In-Ga-Zn oxide (amorphous, 1:1:4 metal atomic ratio), O atom (bonded to 1 In, 1 Ga and 1 Zn; 3.21 Å from the defect) at an O vacancy holding one H (charge -1; as H on metal; the missing O was bonded to 2 Ga and 1 Zn; nearest metals Ga at 1.8 Å, Zn at 1.9 Å, Ga at 2.7 Å, Ga at 3.1 Å and Ga at 3.4 Å) by r2SCAN (remark: not checked against measurements; a learned potential made the glass; it may ionize in a larger cell; metals trap two of the electrons, and in HSE06 such forms are almost never as stable as charge +1; without the cell's charged background, about 0.2 eV higher per unit of positive charge; with the core hole its sign may differ) -> O 1s binding energy shift in the initial-state approximation, relative to the O mean in the pristine film -0.39 eV, initial-state chemical shift of the O 1s XPS binding energy from the same atom's defect-free value -0.08 eV
HfO2 (Pca21), interstitial Ag by r2SCAN (remark: the spin is unsure; a lower state may be missing) -> number of unpaired electrons (q = +3) 0.0, number of unpaired electrons (q = +2) 1, number of unpaired electrons (q = +1) 0.0, number of unpaired electrons (q = -1) 0.0, μ_Ag in the PAW sphere at defect charge state q = +2 0.36 μ_B
amorphous SiO2 surface with an OH density of 4.1 nm⁻², reaction O-[C3H9Si]* + Zr(NMe2)4 → O-Zr(NMe2)3* + [C3H9Si]NMe2 (Zr(NMe2)4 = tetrakis(dimethylamido)zirconium) at a full inhibitor layer of (dimethylamino)trimethylsilane (bound by SiMe3(NMe2) + H* → SiC3H9* + C2H7N; 2.8 per nm²), less one molecule per cell,, 1.45 nm² cell, gas at 10 Pa by transition-state theory on ωB97M-V//r2SCAN+rVV10 (remark: not checked against measurements; one patch of a glass that a learned potential made; the slab has a lower form; with estimated vibrations) -> common logarithm of the forward reaction rate coefficient (per second, from the adsorbed state) at 250 °C -10.7
bare monoclinic ZrO2(-111), N atom (bonded to 2 H and C, and to Zr of the surface; donating an H bond to O) of intact adsorbed aniline, coverage 0.75 per nm² by r2SCAN on r2SCAN+rVV10 geometries -> ground-state Bader charge of N -1.30 e, q_Bader(N) with the core hole (hole charge included) -1.28 e, ΔN_Bader of the adsorbate (core-hole state minus ground state, overestimates charge transfer) 0.17
gas-phase conversion of MoOCl3 to MoO(N(CH3)2)Cl2 by SiH3N(CH3)2 with SiH3Cl as the byproduct by ωB97M-V//ωB97X-D3(BJ) (remark: not checked against measurements) -> ΔrH(298 K) -45.1 kJ/mol, ΔrG(100 °C, 1 bar) -36.1 kJ/mol, ΔrG(200 °C, 1 bar) -33.7 kJ/mol, ΔrG(300 °C, 1 bar) -31.3 kJ/mol, ΔrG(400 °C, 1 bar) -28.8 kJ/mol
a-InGaZnO4 obtained at a quenching rate of 270 K ps⁻¹, O atom (bonded to 2 In and 1 Zn; 3.24 Å from the defect) at interstitial H (charge -1; as H on metal; nearest metals Zn at 1.6 Å, In at 2.1 Å, Ga at 2.3 Å, Ga at 2.9 Å and Ga at 3.0 Å) by LAK on r2SCAN geometries (remark: such values missed their lab check; a learned potential made the glass; usually not the lowest form at this charge) -> ¹⁷O quadrupole coupling C_Q (eQV_zz/h) 4.34 MHz
the gas-phase dissociative electron attachment e⁻ + MgF → Mg + F⁻ by CCSD(T)//ωB97X-D3(BJ) (remark: not checked against measurements) -> reaction threshold energy from thermochemistry at 0 K 1.16 eV
adsorbed ZrF4 on bare Cu(111), coverage 1.14 per nm², intact by r2SCAN+rVV10 -> Bader net charge on the adsorbed molecule or its fragments -0.15 e, change in work function on adsorption (ΔΦ) 0.41 eV
amorphous In2O3, In atom (bonded to 6 O; 3.26 Å from the defect) at interstitial H (charge -1; as H on metal; nearest metals In at 1.9 Å, In at 2.0 Å, In at 2.8 Å, In at 2.8 Å and In at 3.3 Å) by LAK on r2SCAN geometries (remark: such values missed their lab check, which had only other elements; a learned potential made the glass; usually not the lowest form at this charge) -> indium-115 quadrupolar coupling C_Q 145 MHz
aqueous etch step in which HF2⁻ breaks the Si-O bond of the Si(CH3)3-OSi(OH)3 cluster (a model for a silylated oxide or low-k layer), 3 further explicit waters, etchant at 1 mol/L, associative path by ωB97M-V/C-PCM//B3LYP-D4 (remark: this method missed its lab check) -> activation free energy at 25 °C (largest rise from the reactants or any earlier minimum) 89.8 kJ/mol, base-10 logarithm of the per-bond Eyring rate in s⁻¹ at 25 °C and an etchant concentration of 1 mol L⁻¹ -2.9
the reaction SiH3SiH2SiH2* → SiH3SiH2* + SiH2* on Si-terminated hexagonal MoSi2(10-11) by RPBE//rev-vdW-DF2 (remark: not checked against measurements; a bond is so stretched that an adsorbate may be little more than its pieces) -> ΔE of reaction with adsorbates at infinite separation -0.43 eV
wurtzite GaN with 8.33% Be and 8.33% Si on the cation sublattice, stress-free, one quasi-random Ga40Be4Si4N48 cell by r2SCAN+rVV10 -> CN_eff(N) 3.8, mean bond length of nitrogen atoms 1.902 Å